(110)-oriented tetragonal intermetallic Sc4Rh5In surface (P4/mmm), t_film = 9.1 Å; HISS (remark: doubtful: it includes the strain energy of another functional's geometry); surface energy: 1.80 J/m2
(100)-oriented orthorhombic titanium tungsten nitride TiW3N4 surface (Imm2), t_film = 5.7 Å; HSE06 hybrid DFT (remark: doubtful: it includes the strain energy of another functional's geometry); surface energy: 2.64 J/m2
(010)-oriented orthorhombic scandium aluminum nitride Sc5AlN6 surface (Cmmm), t_film = 19.8 Å; vdW-DF3-opt2 (remark: doubtful: it includes the strain energy of another functional's geometry); surface energy: 1.38 J/m2
Tb2B2C3 (Cmmm), (100) surface, 6.6 Å film; DFT (PBEsol); surface energy: 1.79 J/m2
TaSnSe2 (P63/mmc), (11-20) surface, 5.1 Å film; rev-vdW-DF2 (remark: doubtful: it includes the strain energy of another functional's geometry); surface energy: 1.00 J/m2
(110)-oriented cubic intermetallic PdAgZn2 surface (Fm-3m), t_film = 8.7 Å; r²SCAN+D3(BJ); surface energy: 1.50 J/m2
CuGeAsSe (R3m), (11-20) surface, 7.9 Å film; DFT-LDA (remark: doubtful: it includes the strain energy of another functional's geometry); surface energy: 0.69 J/m2
(001)-oriented orthorhombic tungsten nickel silicide WNiSi surface (Pnma), t_film = 10.4 Å; HSE06 hybrid DFT (remark: doubtful: it includes the strain energy of another functional's geometry); surface energy: 2.89 J/m2
(10-10)-oriented rhombohedral vanadium tungsten germanide V3W3Ge2 surface (R32), t_film = 9.8 Å; r2SCAN meta-GGA; surface energy: 2.77 J/m2
(10-10)-oriented trigonal intermetallic Ca2Pd4InSn surface (P-3m1), t_film = 7.9 Å; HSE06 hybrid DFT (remark: doubtful: it includes the strain energy of another functional's geometry); surface energy: 1.10 J/m2
(010)-oriented monoclinic cesium lithium lead selenide CsLiPbSe2 surface (C2/m), t_film = 9.0 Å; DFT (PBEsol); surface energy: 0.22 J/m2
CaLaS2 (P4/mmm), (110) surface, 8.6 Å film; optB88-vdW (remark: doubtful: it includes the strain energy of another functional's geometry); surface energy: 0.71 J/m2